Computed values

r2SCAN molecular dynamics predicts that the recoil ejection of TiO from the surface of initially bare TiN(100), with N replaced by O at 8.4 per nm² (E$_{kick}$ = 10.32 eV away from the surface along its normal, on TiO as a whole incl. bridging ligands, single run, 2 Ti-N, 2 Ti-O and 4 O-Ti anchoring bonds, Ti 0.36 Å below the topmost atom, 0.71 nm² cell, 0 K) has a greatest force pulling the TiO back of 3.95 eV/Å, a rise of the TiO at the greatest force of 1.55 Å, an angle of its flight from the normal (as the TiO comes clear) of 46 degrees, a kinetic energy of its lateral motion (as the TiO comes clear) of 0.34 eV, a kinetic energy of its rotation and vibration (as the TiO comes clear) of 0.63 eV and a kinetic energy of the slab (as the TiO comes clear) of 1.19 eV.